Computed values

formula; space group; system; functional; remark; result; measured
Fe3RuPt4; I4/mmm; -; PBEsol; not the ground state; bulk modulus 251 GPa; -
chalcopyrite zinc tin arsenide; -; uniaxial [001] strain of -0.8%; vdW-DF2; -; "ΔE vs. the undeformed cell 0.262 meV atom⁻¹; uniaxial tensile stress (negative in compression) -0.357 GPa"; -
MgNi2Zr; P4/mmm; -; PBEsol; -; E_form -0.3 eV/atom; -
PPdSr; I41md; uniaxial [100] strain of -0.5%; LDA; -; "density of electronic states g(E) within roughly 0.2 eV on either side of the Fermi level 0.411 states/eV per atom; ΔE vs. the undeformed cell 0.162 meV atom⁻¹; uniaxial tensile stress (negative in compression) -0.494 GPa"; -
AlNiRuTi; F-43m; -; r²SCAN; -; "lowest q = 0 optical phonon frequency ν_opt (minus sign if imaginary) 200.5 cm-1; electron-phonon coupling constant λ 0.301; electron mean free path λ (300 K) 5.183 nm"; -
ZnSnP2 (zinc tin phosphide); P-4m2; external pressure of 8 GPa; GW (G0W0 from HSE06); -; calculated band gap 1.7 eV; ZnSnP2 (chalcopyrite, I-42d) at ambient pressure: band gap 1.6 eV (direct, approximate value)
HfPdAl2; P4/mmm; -; PBEsol; -; bulk modulus 138 GPa; -
Hf2N4OSTi2; Amm2; -; WC; doubtful; electron effective mass m* 0.30 mₑ; -
PtAu2In; P4/mmm; -; PBEsol; without LO-TO splitting; highest phonon wavenumber at q = 0 (without LO–TO splitting) 159 cm-1; -
Mo3Nb5; P4/mmm; -; r²SCAN+SOC; -; E_form -0.1 eV/atom; -
PbO (lead(II) oxide); I4/m; +3.6% shear, axes [100] and [001]; LDA; -; lowest q = 0 optical phonon frequency ν_opt (minus sign if imaginary) 27.46 cm-1; -
AgPt5; Cmmm; keeping the Pt5Cu lattice; HSE06; -; density of electronic states g(E) within roughly 0.2 eV on either side of the Fermi level 0.636 states/eV per atom; -
AlY3Zn2; C2/m; -; SevenNet-0 (machine-learned potential); -; volume 23 Å^3/atom; -
HfN4TaTi2; Cmmm; -; PBEsol; -; volume 10 Å^3/atom; -
Ge3NiPd2Ti3; Amm2; -; r²SCAN; -; "unit-cell parameter a 3.726 Å; unit-cell edge length b 11.31 Å; cell length c 6.377 Å; ρ 7.825 g/cm^3; ⟨dNN⟩ 2.481 Å; shortest Pd nearest-neighbour distance 2.478 Å"; -
Ba9SeTe2; C2/m; -; r²SCAN+SOC; doubtful: it includes the strain energy of another functional's geometry; E_form -1.0 eV/atom; -
GaInPt5; P4/mmm; -; r²SCAN; doubtful; bulk resistivity at room temperature 19 μΩ·cm; -
MgZr3; P-6m2; -; PET-OMat-S (machine-learned potential); without LO-TO splitting; highest phonon wavenumber at q = 0 (without LO–TO splitting) 232 cm-1; -
ordered Ba0.75Sr0.25O; Cmmm; -; SOGGA; -; static εr 113; -
O4PbSi; C2221; -; r²SCAN50+SOC; -; calculated smallest direct gap 6.655 eV; -
Cd3Se2Te3Zn2; R3m; (0001)-plane biaxial strain: +1.5%; HSE06; without LO-TO splitting; highest phonon wavenumber at q = 0 (without LO–TO splitting) 215 cm-1; -
Ca3N4Sb4Sr; Cm; -; r²SCAN; -; "ρ 4.814 g/cm^3; ⟨dNN⟩ 2.155 Å; unit-cell parameter a 10.15 Å; unit-cell edge length b 8.715 Å; cell length c 7.572 Å; lattice angle β of the conventional cell 129.3 °"; -
Mg2NbCu3; P4/mmm; -; PBEsol; -; lowest q = 0 optical phonon frequency ν_opt (minus sign if imaginary) 99.47 cm-1; -
Au5Cr; P2/m; -; AM05; not the ground state; magnetic moment per atom 0.7 μB per atom; -
MgCd4Se3S2; C2; -; PET-OMAD-S+D3(BJ) (machine-learned potential); -; "G_VRH 13.89 GPa; Young's modulus (Voigt–Reuss–Hill average) 38.57 GPa; highest zone-center phonon frequency of the computed cell 357.4 cm-1; E_mix (ref. MgCd4S5 and MgCd4Se5, both I-4) -0.59 meV atom⁻¹; polycrystalline Poisson's ratio ν (Hill average) 0.389; longitudinal wave speed cL in a polycrystal 3.884 km/s"; -
Mo3Pt2Ta3; R32; -; PBEsol; -; density of electronic states g(E) within roughly 0.2 eV on either side of the Fermi level 1.029 states/eV per atom; -
CaScZn4; Pmmm; (001)-plane biaxial strain: -2%; vdW-DF2; -; volume 20 Å^3/atom; -
CrB-type CoY; -; -; r²SCAN; -; volume 20 Å^3/atom; -
Mg2Pd3Sc; P4/mmm; uniaxial [110] strain of +3%; rev-vdW-DF2; -; "density of electronic states g(E) within roughly 0.2 eV on either side of the Fermi level 0.448 states/eV per atom; uniaxial tensile stress (negative in compression) 3.330 GPa"; -
Al5Co4Ru; P4/mmm; -; PBEsol; -; "elastic stiffness coefficient c33 345.2 GPa; elastic stiffness coefficient c44 143.4 GPa; polycrystalline Poisson's ratio ν (Hill average) 0.238; longitudinal wave speed cL in a polycrystal 7.377 km/s; transverse wave speed cT in a polycrystalline solid 4.328 km/s; Debye temperature (elastic) 629.6 K"; -
Ga2GeTe; I-42d; -; PBEsol; doubtful: the gap is so narrow that the bands may be inverted; orientationally averaged effective hole mass (harmonic average) 0.045 mₑ; -
MnPtH6; R-3; -; LDA; -; highest spin moment of any atom 4.076 μB; -